{"compound": "Cs₃LaSm₂Te₆", "space_group": "C2/m, #12", "method": "HSE06", "remark": "4f levels left out", "calculated bandgap [eV]": 1.99}